Simulation summary

| Compound | Symmetry | System | expt. | Method | Result |
|---|---|---|---|---|---|
| Be₃H₄Cl₂ | C2, monoclinic | - | - | HSE | computed smallest valence-to-conduction band separation at the same k-point 7.05 eV; crystal density 1.42 g/cc; energy relative to competing phases 43 meV atom⁻¹ |
| ScPdBe | P63/mmc | no spin | - | r²SCAN | bulk modulus K 106 GPa |
| Cu₃Cl₄ | I4̄2m, tetragonal | - | - | r²SCAN+rVV10 | formation energy from the elements -0.73 eV atom⁻¹ |
| MgTi₂Rh₅Pd₄ | Pmm2, orthorhombic | compare: mixture | - | RPBE against the same mixture | E_RPBE(compound) − E_RPBE(competing-phase mixture) 28 meV atom⁻¹ |
| RbAlMoI₇ | Cmc2₁, orthorhombic | - | - | r²SCAN+rVV10 | computed smallest valence-to-conduction band separation at the same k-point 1.91 eV |
| LiMnF3 | R3m | - | - | r²SCAN+U | formation energy from the elements -2.96 eV atom⁻¹ |
| Na₂MgPdH₄ | P4/mmm, tetragonal | - | - | r²SCANh | magnetic moment per atom 0.00 μB per atom |
| plutonium diboride | P6/mmm, hexagonal | - | density = 12.81 g/cm³ (X-ray) | r²SCAN | crystal density 12.48 g/cc; cohesive energy per atom 5.69 eV atom⁻¹; Fermi-level density of states 0.77 per eV per atom |